compound, space group, case, functional, remark, energy relative to the I41/amd order [meV/atom]
orthorhombic ordered PbS₀.₅Te₀.₅, Fddd, I4̄m2 ordered phase, PET-OMat-S (machine-learned potential), -, 0.000
orthorhombic lanthanum bismuth telluride (La₂BiTe), Cmme, -, optB86b-vdW, doubtful: it includes the strain energy of another functional's geometry, 1.976